First-principles data

Crystal	Symmetry	Case	Method	Remark	Effective phonon energy at charge +2, +2/+1 configuration coordinate [meV]	Energy released on relaxing charge state +1 from the equilibrium geometry of charge state +2 to its own [eV]	Huang–Rhys factor S for relaxation in charge state +1 from the geometry of charge state +2	Effective phonon energy at charge +1, +2/+1 configuration coordinate [meV]	Emission linewidth at 0 K for electron capture by the +2 charge state [eV]
hafnium oxide (HfO<sub>2</sub>)	Pca2<sub>1</sub>	titanium at the hafnium position, spin-polarized, total moment 2 μB at charge state +2 and 1 μB at charge state +1	HSE06	the same atoms are lower as another defect; such values missed their lab check	26	1.30	41	27	0.52